Computed values

r²SCAN predicts that AlSiO3 in P-31m (remark: doubtful) has a mean lattice thermal conductivity at 300 K with a single isotope of each element of 59.64 W/(m K).
PBEsol predicts that ordered Si0.5Ge0.5C in P-4m2 (remark: doubtful: two programs disagree under PBEsol) has a mean lattice thermal conductivity at 300 K with a single isotope of each element of 348.1 W/(m K).
r²SCAN predicts that fluorite calcium fluoride (remark: doubtful: two programs disagree under PBEsol) has a mean lattice thermal conductivity at 300 K with a single isotope of each element of 12.47 W/(m K).
PBEsol predicts that HgZn3S4 in P-43m (remark: doubtful) has a mean lattice thermal conductivity at 300 K with a single isotope of each element of 5.581 W/(m K).